Computed values

Formula & Space group & Case & Functional & Remark & Result \\
\hline
oxidative addition reaction CuI + CH3CH2I → Cu(C2H5)I2 in the gas phase & - & - & transition-state theory with Eckart tunneling on ωB97M-V//ωB97X-D3(BJ) & this method missed its lab check on rates; needs a change of spin, so may be far slower; may be far slower at low pressure; a path in another spin may be far faster; backside and radical paths weren't searched & log10 of the high-pressure-limit rate constant (cm³ molecule⁻¹ s⁻¹) for the triplet pathway at 100 °C -42.4; log10 of the high-pressure-limit rate constant (cm³ molecule⁻¹ s⁻¹) for the triplet pathway at 200 °C -36.2; log10 of the high-pressure-limit rate constant (cm³ molecule⁻¹ s⁻¹) for the triplet pathway at 300 °C -32.1; log10 of the high-pressure-limit rate constant (cm³ molecule⁻¹ s⁻¹) for the triplet pathway at 400 °C -29.2 \\
ZnO & - & V_{Zn}–Ag_{Zn} complex, net spin 1 μB at charge -2 and 0 μB at charge -3 & HSE06 & the pair isn't bound at some charges; such energies were too low in their lab check & vertical optical transition energy for electron ionization at q = -3 1.22 eV; vertical emission energy for radiative hole capture at charge state -3 1.32 eV \\
amorphous 2:3:1 indium-gallium-zinc oxide & - & O atom (neighbours Ga at 1.82 Å (which has 4 O), In at 2.05 Å (5 O), In at 2.15 Å (6 O); 1.91 Å from the defect) at an O vacancy (charge +2; the missing O was bonded to 2 In, 1 Ga and 1 Zn; nearest metals In at 2.3 Å, In at 2.6 Å, Zn at 2.7 Å, Ga at 2.7 Å and In at 3.4 Å), 1 eV broadening, energy scale calibrated to ZnO's measured peak & r²SCAN with half a core hole & not checked against measurements; a learned potential made the glass & O K-edge absorption cross section at the 1st of 4 peaks 0.92 Mb; O K-edge XAS intensity at the top of peak 2 of 4 (as a cross section) 1.21 Mb; maximum cross-section of the 3rd of 4 peaks in the O K-edge absorption spectrum 0.72 Mb; O K-edge absorption cross section at the 4th of 4 peaks 0.71 Mb \\
ordered Hf0.5Zr0.5O2 & Pc, no. 7 & H_{i}–F_{O} complex, on the O site with 1 Hf + 2 Zr neighbours at a mean 2.11 Å, net spin 0 μB at charge +2 and 1 μB at charge +1 & HISS & one charge is never the lowest (negative U); the pair isn't bound at some charges; the host also self-traps holes; such values missed their lab check & vertical emission energy for radiative hole capture at charge state +1 4.73 eV \\